First-principles data

- Ca3O4Zn (space group Pmn2_1, No. 31): r2SCAN electron Fröhlich coupling constant 1.81, electron-polaron binding energy E_b 122 meV, polaron effective mass m*_p (electron) 0.60 m₀, hole Fröhlich parameter α_h 5.48, polaron binding energy for holes 396 meV, mean energy of the longitudinal polar phonons 66 meV
- BaSrMgAsP (space group Cmc21): r2SCAN+rVV10 and r2SCAN electron Fröhlich coupling constant 0.999, electron-polaron binding energy E_b 28 meV, polaron effective mass m*_p (electron) 0.45 m₀, hole Fröhlich parameter α_h 1.22, polaron binding energy for holes 34 meV, polaronic hole mass 0.72 m₀
- AgSe3SrY (space group Cmcm, No. 63): r2SCAN+rVV10 and r2SCAN electron Fröhlich coupling constant 1.89, electron-polaron binding energy E_b 45 meV, polaron effective mass m*_p (electron) 1.0 m₀, hole Fröhlich parameter α_h 1.72, polaron binding energy for holes 41 meV, polaronic hole mass 0.86 m₀
- BiSSbTe2 (space group R3m, No. 160): r2SCAN+rVV10 and r2SCAN electron Fröhlich coupling constant 0.306, electron-polaron binding energy E_b 6.3 meV, polaron effective mass m*_p (electron) 0.11 m₀, hole Fröhlich parameter α_h 0.407, polaron binding energy for holes 8.4 meV, polaronic hole mass 0.21 m₀
- AlBa2LaS5 (space group Cmc2_1, No. 36): r2SCAN+rVV10 and r2SCAN electron Fröhlich coupling constant 1.89, electron-polaron binding energy E_b 63 meV, polaron effective mass m*_p (electron) 0.80 m₀, hole Fröhlich parameter α_h 2.88, polaron binding energy for holes 99 meV, mean energy of the longitudinal polar phonons 33 meV
- CaO4Se (space group Cmce, No. 64): r2SCAN electron Fröhlich coupling constant 2.65, electron-polaron binding energy E_b 151 meV, polaron effective mass m*_p (electron) 0.98 m₀, hole Fröhlich parameter α_h 6.65, mean energy of the longitudinal polar phonons 55 meV
- BaFGaO4Sr2 (space group I4/mcm, No. 140): r2SCAN electron Fröhlich coupling constant 2.34, electron-polaron binding energy E_b 125 meV, polaron effective mass m*_p (electron) 0.65 m₀, hole Fröhlich parameter α_h 6.34, mean energy of the longitudinal polar phonons 52 meV
- CaCr2O8Sr (space group I-4m2, No. 119): r2SCAN electron Fröhlich coupling constant 3.83, electron-polaron binding energy E_b 196 meV, polaron effective mass m*_p (electron) 3.5 m₀, hole Fröhlich parameter α_h 7.59, mean energy of the longitudinal polar phonons 49 meV
- MgS2Zn (space group Pmc2_1, No. 26): r2SCAN electron Fröhlich coupling constant 0.739, electron-polaron binding energy E_b 35 meV, polaron effective mass m*_p (electron) 0.28 m₀, hole Fröhlich parameter α_h 1.70, polaron binding energy for holes 81 meV, polaronic hole mass 2.3 m₀
- Ca2Si (space group Fm-3m): r2SCAN electron Fröhlich coupling constant 0.533, electron-polaron binding energy E_b 19 meV, polaron effective mass m*_p (electron) 0.49 m₀, mean energy of the longitudinal polar phonons 36 meV
- Ag2CdSe4Si (space group I-42m, No. 121): r2SCAN+rVV10 and r2SCAN electron Fröhlich coupling constant 0.359, electron-polaron binding energy E_b 8.1 meV, polaron effective mass m*_p (electron) 0.13 m₀, hole Fröhlich parameter α_h 1.01, polaron binding energy for holes 23 meV, polaronic hole mass 1.1 m₀
- Ag3As2K3 (space group R-3m, No. 166): r2SCAN+rVV10 and r2SCAN electron Fröhlich coupling constant 0.896, electron-polaron binding energy E_b 15 meV, polaron effective mass m*_p (electron) 0.32 m₀, hole Fröhlich parameter α_h 1.31, polaron binding energy for holes 21 meV, polaronic hole mass 1.0 m₀
- Br2Cd (space group R-3m, No. 166): r2SCAN+rVV10 and r2SCAN electron Fröhlich coupling constant 1.65, electron-polaron binding energy E_b 34 meV, polaron effective mass m*_p (electron) 0.38 m₀, mean energy of the longitudinal polar phonons 20 meV
- CdP2Si chalcopyrite: r2SCAN electron Fröhlich coupling constant 0.243, electron-polaron binding energy E_b 10 meV, polaron effective mass m*_p (electron) 0.36 m₀, hole Fröhlich parameter α_h 0.244, polaron binding energy for holes 10 meV, polaronic hole mass 0.34 m₀
- Rb2LaNb2O7Cl (space group P4/mmm): r2SCAN electron Fröhlich coupling constant 3.99, electron-polaron binding energy E_b 201 meV, mean energy of the longitudinal polar phonons 52 meV
- Ge3O12Sr3Y2 (space group Ia-3d, No. 230): r2SCAN electron Fröhlich coupling constant 2.05, electron-polaron binding energy E_b 128 meV, polaron effective mass m*_p (electron) 0.63 m₀, mean energy of the longitudinal polar phonons 61 meV